Task: estimate the DFT (PBEsol) result for CaZnAg4 (F-43m) (on the lattice of CaMgAg4).
Answer: theoretical electronic band gap 0.00 eV